First-principles data

formula & case & method & remark & result \\
\hline
wurtzite Al0.75Sc0.25N with Hf on 6.25% of the cation sites and compensating vacancies on 2.08% of the cation sites & stress-free, one quasi-random Al32Sc12Hf3N48 cell & DFT-PBEsol & the same calculation in HSE06 missed its lab check & theoretical energy gap (counting any defect levels) 2.48 eV \\
gas-phase reaction Ta(NtBu)(OtBu)3 → Ta(NtBu)(OH)(OtBu)2 + Me2C=CH2 & - & PBE0-D3(BJ) & not checked against measurements & H_TS − H_reactants at 298 K, single step 231.0 kJ mol⁻¹; single-step entropy of activation, ΔS‡, at 298 K and 1 bar 26 J/(mol K) \\
the reaction COH* → OH* + C* on Ir(211) & - & r2SCAN+rVV10//rev-vdW-DF2 & the same calculation in rev-vdW-DF2 missed its lab check & activation energy from the adsorbed reactant 1.31 eV \\
gas-phase reaction Si(OtBu)4 + NH3 → Si(NH2)(OtBu)3 + tBuOH & - & ωB97M(2)//PBE0-D3(BJ) & not checked against measurements; the barrier from the reactants' complex may be much higher & enthalpy of activation at 298 K (one step, relative to separated reactants) 167.2 kJ mol⁻¹ \\
AlMe3 adsorbed on Si0.5Ge0.5(100)-(2×1), with one H on each dimer atom & coverage 0.82 per nm², intact & r2SCAN+rVV10 & one random arrangement of the alloy; at best metastable, as a reacted form is lower in r2SCAN+rVV10 & energy cost of deforming the surface to its adsorbed geometry 0.04 eV; adsorbate distortion energy 0.06 eV; adsorbate-surface interaction energy E_int at the adsorbed geometry -0.65 eV; dispersion component of the adsorption energy from the nonlocal correlation functional -0.31 eV \\
interstitial C at the asymmetric 33.6° grain boundary (-2 -13 5)/(-3 -3 2) (Σ33) in bcc Mo & site ranked 56 of 76 from the most stable by a learned potential, 0.72 solute atoms per nm² & DFT-PBEsol & not checked against measurements & energy change on moving the solute from its most stable site in bulk Mo to this site (negative if bound) -0.29 eV \\
gas-phase reaction Ir(EtCp)(chd) + H2 → IrH(chd) + EtCpH & chd: 1,3-cyclohexadiene & transition-state theory on ωB97M-V//PBE0-D3(BJ) & not checked against measurements; the saddle lies below the separated products; oxidative addition wasn't searched & log10 of the pseudo-first-order rate constant in s⁻¹ at 100 Pa of co-reactant and 200 °C -17.2; log10 of the pseudo-first-order rate constant in s⁻¹ at 100 Pa of co-reactant and 300 °C -12.3; log10 of the pseudo-first-order rate constant in s⁻¹ at 100 Pa of co-reactant and 400 °C -8.9 \\
hawleyite (CdS) & C on the S site & DD-RSH-CAM & a further charge may be stable & highest stable charge q 0.00 e \\